DFT results

NaGeI3 [R3m] | LDA | volume per atom: 38.6 Å³/atom